DFT results

adsorbate-free GaN(10-10), reaction H2 → H* + H* (dissociative adsorption), 0.99 nm² surface cell by r²SCAN+rVV10 => Bader charge of the reacting Ga atom at the transition state 1.59 e, Bader charge of the reacting N atom at the transition state -1.55 e